Calculated properties

According to r²SCAN molecular dynamics, the recoil ejection of Ga(OH) from the surface of rearranged form of amorphous InGaZnO4 with OH (1.16 nm² cell, 0 K, one simulation of a 16.61 eV kick along the outward normal to the whole Ga(OH) unit, which is anchored by 3 Ga-O bonds and whose Ga sits 2.48 Å below the top atom) (remark: may be off, as the trajectory didn't conserve energy well; a learned potential made the glass) has a normal component of the Ga(OH) kinetic energy after 82.23 fs of 3.78 eV, a normal component of the Ga(OH) kinetic energy after 100.23 fs of 2.92 eV, a normal component of the Ga(OH) kinetic energy after 121.23 fs of 2.52 eV, a normal component of the Ga(OH) kinetic energy after 143.43 fs of 1.71 eV, a normal component of the Ga(OH) kinetic energy after 172.35 fs of 1.01 eV and a normal component of the Ga(OH) kinetic energy after 205.35 fs of 0.66 eV.